r2SCAN predicts that SmNiZn2 in Cmcm has a compression modulus of 88 GPa. r2SCAN+rVV10 predicts that CsLaS₃Zn in Cmcm, #63 has a compression modulus of 29 GPa.